DFT results

amorphous HfO₂ with 6.7×10¹⁴ OH/cm², reaction O-[C4H12NSi]* + Hf(OiPr)4 → O-Hf(OiPr)3* + [C4H12NSi]OiPr (Hf(OiPr)4 = tetraisopropoxohafnium) at a full inhibitor layer of bis(dimethylamino)dimethylsilane (bound by SiMe2(NMe2)2 + H* → SiC4H12N* + C2H7N; 1.7 per nm²), 1.19 nm² cell, gas at 10 Pa / transition-state theory on HSE06-D3(BJ)//r2SCAN+rVV10 (remark: not checked against measurements; crowded by its periodic images; one patch of a glass that a learned potential made; with estimated vibrations) / lg(r_net / s⁻¹) per site, competing pathways excluded, T = 150 °C -17.9 / lg(r_net / s⁻¹) per site, competing pathways excluded, T = 250 °C -15.4 / lg(r_net / s⁻¹) per site, competing pathways excluded, T = 350 °C -13.7
bare Cu(111), reaction C4H7O2* → C3H7* + CO2 at a full inhibitor layer of butanoic acid (bound by nPrCOOH → C4H7O2* + ½ H2; 6.1 per nm²), 1.48 nm² cell / transition-state theory on rev-vdW-DF2//r2SCAN+rVV10 (remark: r2SCAN+rVV10 missed its lab check on layers' densities and losses; with estimated vibrations) / Arrhenius activation energy of the forward reaction at 250 °C 2.71 eV / log10 of the forward rate constant in s⁻¹ at 250 °C -12.9 / log10 kr (reverse reaction, kr in s⁻¹) at 250 °C 9.0
amorphous SiO₂ with 4.1×10¹⁴ OH/cm², bis(N,N'-diisopropylacetamidinato)cobalt adsorbed on a full inhibitor layer of (dimethylamino)trimethylsilane (bound by SiMe3(NMe2) + H* → SiC3H9* + C2H7N; 2.8 per nm²), 1.45 nm² cell, gas at 10 Pa / transition-state theory on ωB97M-V//r2SCAN+rVV10 (remark: not checked against measurements; one patch of a glass that a learned potential made; the slab has a lower form; with estimated vibrations) / log10 of the equilibrium fractional coverage of the molecular (non-dissociated) precursor state at 250 °C, ignoring its reactions -7.7
clean NiAl(110), reaction Ru(tmm)(CO)3 → Ru(tmm)(CO)2* + CO* (Ru(tmm)(CO)3 = tricarbonyl(trimethylenemethane)ruthenium), 0.92 nm² cell, gas at 10 Pa / transition-state theory on r2SCAN+rVV10 (remark: this method missed its lab check on sticking probabilities; a higher saddle may lie on the way; a lower path may exist; the adsorbed molecule has a nearly broken bond; with estimated vibrations) / lg(A/s⁻¹) for the forward reaction of the adsorbed reactant, T = 250 °C 13.7 / log10(k/s⁻¹) from the adsorbed state at 250 °C 5.1
bare Pt(111), reaction Hf(NMe2)4 → C8H23HfN4* + H* (by C-H scission; Hf(NMe2)4 = tetrakis(dimethylamido)hafnium) at a full inhibitor layer of acetic acid (bound by AcOH → C2H3O2* + ½ H2; 7.2 per nm²), 1.67 nm² cell, gas at 10 Pa / transition-state theory on optB88-vdW//r2SCAN+rVV10 (remark: not checked against measurements; an inhibitor lifts off the surface, over an unknown barrier; an unconfirmed saddle; includes a rearrangement of the surface; the inhibitors move aside, over an unknown barrier; with estimated vibrations) / Arrhenius activation energy of the reaction from the adsorbed state at 250 °C 0.65 eV / log10(k/s⁻¹) from the adsorbed state at 250 °C 3.0 / log10 of the reaction probability per surface collision at 250 °C -10.2
amorphous MoO3 with 4.1 OH per nm² (a model of molybdenum's native oxide), carrying the product of O-H* + MoO2(acac)2 → O-MoO2(acac)* + Hacac, reaction MoO2(acac)* + H2 → MoHO2* + Hacac, 1.46 nm² cell, gas at 10 Pa / transition-state theory on r2SCAN+rVV10 (remark: not checked against measurements; from a constrained structure, not a true saddle; one patch of a glass that a learned potential made; the precursor's own reaction is doubtful; with estimated vibrations) / lg(r_net / s⁻¹) per site, competing pathways excluded, T = 150 °C -17.6 / lg(r_net / s⁻¹) per site, competing pathways excluded, T = 250 °C -12.7 / lg(r_net / s⁻¹) per site, competing pathways excluded, T = 350 °C -9.5 / lg(r_net / s⁻¹) per site, competing pathways excluded, T = 450 °C -7.1
bare Co(0001), reaction [C4H7O]* + Ru(tmm)(CO)3 → [C4H7O]Ru(tmm)(CO)2* + CO (Ru(tmm)(CO)3 = tricarbonyl(trimethylenemethane)ruthenium) at a full inhibitor layer of butanal (bound by butanal → C4H7O* + ½ H2; 6.1 per nm²), 1.47 nm² cell, gas at 10 Pa / transition-state theory on optB88-vdW//r2SCAN+rVV10 (remark: not checked against measurements; from a constrained structure, not a true saddle; the final products' energy is unknown; with estimated vibrations) / lg(r_net / s⁻¹) per site, competing pathways excluded, T = 150 °C -69.4 / lg(r_net / s⁻¹) per site, competing pathways excluded, T = 250 °C -56.4 / lg(r_net / s⁻¹) per site, competing pathways excluded, T = 350 °C -47.5
Si-OH/Ge-H-terminated Si₀.₅Ge₀.₅(100), every dimer having OH on its Si and H on its Ge, on alternate sides of the row, reaction Mo(CO)6 → Mo(CO)5* + CO, 1.22 nm² cell, gas at 10 Pa / transition-state theory on rev-vdW-DF2//r2SCAN+rVV10 (remark: this method missed its lab check on sticking probabilities; one random arrangement of the alloy) / Arrhenius activation energy of the reaction from the adsorbed state at 250 °C 1.23 eV / log10(k/s⁻¹) from the adsorbed state at 250 °C 0.9 / log10 kr (reverse reaction, kr in s⁻¹) at 250 °C 8.5 / log10 of the reaction probability per surface collision at 250 °C -12.4
bare (110) face of molybdenum, reaction Mo(PhEt)2 → Mo(PhEt)* + PhEt* (Mo(PhEt)2 = bis(ethylbenzene)molybdenum) at a full inhibitor layer of acetylacetone (enol) (bound by Hacac → C5H7O2* + ½ H2; 3.3 per nm²), less one molecule per cell,, 1.54 nm² cell / r2SCAN+rVV10 (remark: not checked against measurements; from a constrained structure, not a true saddle; the top may be a constrained point on the way into the layer) / transition-state energy relative to the separated reactants 2.07 eV
Si(100)-(2×1):NH₂,H (one pair per dimer, NH₂ confined to one side of the dimer row), bis(cyclopentadienyl)ruthenium adsorbed, 1.18 nm² cell / r2SCAN+rVV10 (remark: not checked against measurements) / adsorption energy for molecular (undissociated) adsorption, negative if favorable -0.69 eV
bare Ru(0001), bis(ethylcyclopentadienyl)ruthenium adsorbed on a full inhibitor layer of acetone (bound by acetone → C3H5O* + ½ H2; 4.4 per nm²), less one molecule per cell,, 1.57 nm² cell, gas at 10 Pa / transition-state theory on r2SCAN+rVV10 (remark: not checked against measurements; with estimated vibrations) / log10 of the equilibrium fractional coverage of the molecular (non-dissociated) precursor state at 250 °C, ignoring its reactions -5.0
(2×1) oxygen-covered W(110) surface (½ ML in threefold sites), reaction Ru(tmm)(CO)3 → Ru(tmm)(CO)2* + CO* (Ru(tmm)(CO)3 = tricarbonyl(trimethylenemethane)ruthenium) at a full inhibitor layer of (dimethylamino)trimethylsilane (bound by SiMe3(NMe2) → SiC3H9* + C2H6N*; 1.2 per nm²), less one molecule per cell,, 1.70 nm² cell, gas at 10 Pa / transition-state theory on r2SCAN+rVV10 (remark: not checked against measurements; from a constrained structure, not a true saddle; other bonds change too; the top may be a constrained point on the way into the layer; with estimated vibrations) / Arrhenius activation energy of the reaction from the adsorbed state at 250 °C 0.42 eV / lg(A/s⁻¹) for the forward reaction of the adsorbed reactant, T = 250 °C 12.1 / log10(k/s⁻¹) from the adsorbed state at 250 °C 8.0 / log10 kr (reverse reaction, kr in s⁻¹) at 250 °C 9.1 / lg(rf / s⁻¹) per site, reverse reaction excluded, T = 250 °C 1.1